DFT results

At the HSE06 (partly with r²SCAN force constants) + T-matrix and Boltzmann transport level, a substitutional S dopant (S_Ge) in germanium (charge state +2, free-carrier scattering neglected) (remark: the same calculation in r2SCAN missed its lab check on dopants that give free carriers; from a small supercell, whose images affect the defect strongly) shows a critical defect density nc for a 10% loss of lattice thermal conductivity (LTC) at 300 K of 3.1e+19 cm^-3 and a critical defect density nc for a 50% loss of lattice thermal conductivity (LTC) at 300 K of 4.5e+20 cm^-3. At the r²SCAN + T-matrix and Boltzmann transport level, interstitial Ru in diamond cubic Si (space group Fd-3m) (neutral, 2 unpaired electrons) (remark: this method missed its lab check; leaves out scattering by the defect's spin or reorientation) shows a critical defect density nc for a 10% loss of lattice thermal conductivity (LTC) at 300 K of 2.9e+18 cm^-3 and a critical defect density nc for a 50% loss of lattice thermal conductivity (LTC) at 300 K of 6e+19 cm^-3. According to r²SCAN + T-matrix and Boltzmann transport, a Ce dopant on a Zn site (Ce_Zn) in indium gallium zinc oxide (space group R3m) (ordered cell, q = +2, no phonon-electron scattering, isotropic average) (remark: this method missed its lab check on dopants that give free carriers; the defect's scattering is probably a little low; the real, disordered material conducts heat much less well) has a critical defect density nc for a 10% loss of lattice thermal conductivity (LTC) at 300 K of 7.3e+18 cm^-3 and a critical defect density nc for a 50% loss of lattice thermal conductivity (LTC) at 300 K of 1.7e+20 cm^-3. According to r²SCAN + T-matrix and Boltzmann transport, interstitial Zn in MgO (space group Fm-3m) (neutral) (remark: this method missed its lab check) has a critical defect density nc for a 10% loss of lattice thermal conductivity (LTC) at 300 K of 9e+18 cm^-3 and a critical defect density nc for a 50% loss of lattice thermal conductivity (LTC) at 300 K of 1.3e+20 cm^-3. According to HSE06 (partly with r²SCAN force constants) + T-matrix and Boltzmann transport, a B dopant on a N site (B_N) in gallium nitride (orientation-averaged, net charge -1 e, 1 unpaired e⁻, free-carrier scattering not included) (remark: the same calculation in r2SCAN missed its lab check on dopants that give free carriers; the defect's scattering is probably a little low; leaves out scattering by the defect's spin or reorientation; the change in the bonds probably reaches beyond the atoms calculated; from a small supercell, whose images affect the defect strongly) has a critical defect density nc for a 10% loss of lattice thermal conductivity (LTC) at 300 K of 4.3e+18 cm^-3 and a critical defect density nc for a 50% loss of lattice thermal conductivity (LTC) at 300 K of 5.6e+19 cm^-3. At the PBEsol (partly with r²SCAN force constants) + T-matrix and Boltzmann transport level, Mn on Ga's site in β-Ga2O3 (space group C2/m) (octahedral Ga site, charge +1, 3 unpaired electrons, no free-carrier scattering, averaged over directions) (remark: the same calculation in r2SCAN missed its lab check on dopants that give free carriers; the defect's scattering is probably a little low; leaves out scattering by the defect's spin or reorientation) shows a critical defect density nc for a 10% loss of lattice thermal conductivity (LTC) at 300 K of 2.3e+20 cm^-3. At the HSE06 (partly with r²SCAN force constants) + T-matrix and Boltzmann transport level, a Mg dopant on a Zn site (Mg_Zn) in zinc telluride (zero net charge) (remark: the same calculation in r2SCAN missed its lab check; the change in the bonds probably reaches beyond the atoms calculated) shows a critical defect density nc for a 10% loss of lattice thermal conductivity (LTC) at 300 K of 9.9e+19 cm^-3. According to r²SCAN + T-matrix and Boltzmann transport, a H dopant on an As site (H_As) in indium arsenide (charge state 0, optimized geometry with off-center H, similar to an interstitial-vacancy complex) (remark: this method missed its lab check; the host's gap nearly or wholly closes in this functional) has a critical defect density nc for a 10% loss of lattice thermal conductivity (LTC) at 300 K of 3.4e+18 cm^-3 and a critical defect density nc for a 50% loss of lattice thermal conductivity (LTC) at 300 K of 5.6e+19 cm^-3. According to PBEsol (partly with r²SCAN force constants) + T-matrix and Boltzmann transport, Hf on Si's site in beta-Si3N4 (space group P63/m) (charge -2, no free-carrier scattering, averaged over directions) (remark: the same calculation in r2SCAN missed its lab check on dopants that give free carriers; the defect's scattering is probably a little low; this method makes the pure crystal's conductivity far too high; a defect's relative effect may be much too large) has a critical defect density nc for a 10% loss of lattice thermal conductivity (LTC) at 300 K of 1.4e+18 cm^-3 and a critical defect density nc for a 50% loss of lattice thermal conductivity (LTC) at 300 K of 2.2e+19 cm^-3. At the HSE06 (partly with r²SCAN force constants) + T-matrix and Boltzmann transport level, a Cr dopant on a Zn site (Cr_Zn) in zinc oxide (orientation-averaged, defect charge +2, spin moment 2 μB, neglecting scattering by free electrons and holes) (remark: the same calculation in r2SCAN missed its lab check on dopants that give free carriers; the defect's scattering is probably a little low; leaves out scattering by the defect's spin or reorientation) shows a critical defect density nc for a 10% loss of lattice thermal conductivity (LTC) at 300 K of 2.8e+19 cm^-3 and a critical defect density nc for a 50% loss of lattice thermal conductivity (LTC) at 300 K of 4.3e+20 cm^-3. According to PBEsol (partly with r²SCAN force constants) + T-matrix and Boltzmann transport, a Li dopant on an In site (Li_In) in cubic indium oxide (In site of C2 symmetry, charge state +1, 1 unpaired electrons, carrier scattering excluded) (remark: the same calculation in r2SCAN missed its lab check on dopants that give free carriers; the defect's scattering is probably a little low; leaves out scattering by the defect's spin or reorientation) has a critical defect density nc for a 10% loss of lattice thermal conductivity (LTC) at 300 K of 2.1e+19 cm^-3 and a critical defect density nc for a 50% loss of lattice thermal conductivity (LTC) at 300 K of 3.4e+20 cm^-3. At the PBEsol (partly with r²SCAN force constants) + T-matrix and Boltzmann transport level, a W dopant on an Al site (W_Al) in aluminum antimonide (charge state +1, 2 unpaired electrons, free-carrier scattering neglected) (remark: the same calculation in r2SCAN missed its lab check on dopants that give free carriers; the defect's scattering is probably a little low; leaves out scattering by the defect's spin or reorientation) shows a critical defect density nc for a 10% loss of lattice thermal conductivity (LTC) at 300 K of 3.8e+18 cm^-3 and a critical defect density nc for a 50% loss of lattice thermal conductivity (LTC) at 300 K of 6.4e+19 cm^-3. According to PBEsol (partly with r²SCAN force constants) + T-matrix and Boltzmann transport, Sc on C's site in 4H-SiC (space group P63mc) (4H polytype, hexagonal (h) C site, charge +3, 2 unpaired electrons, Sc relaxed off the site, like an interstitial beside a vacancy, no free-carrier scattering, averaged over directions) (remark: the same calculation in r2SCAN missed its lab check on dopants that give free carriers; the defect's scattering is probably a little low; leaves out scattering by the defect's spin or reorientation; from a small supercell, whose images affect the defect strongly) has a critical defect density nc for a 10% loss of lattice thermal conductivity (LTC) at 300 K of 1.1e+18 cm^-3 and a critical defect density nc for a 50% loss of lattice thermal conductivity (LTC) at 300 K of 2.5e+19 cm^-3. At the HSE06 (partly with r²SCAN force constants) + T-matrix and Boltzmann transport level, a substitutional Se dopant (Se_C) in carbon (space group Fd-3m) (q = +1, S = 1/2, no scattering by free electrons or holes) (remark: the same calculation in r2SCAN missed its lab check on dopants that give free carriers; leaves out scattering by the defect's spin or reorientation; from a small supercell, whose images affect the defect strongly) shows a critical defect density nc for a 10% loss of lattice thermal conductivity (LTC) at 300 K of 6.2e+17 cm^-3 and a critical defect density nc for a 50% loss of lattice thermal conductivity (LTC) at 300 K of 9.8e+18 cm^-3.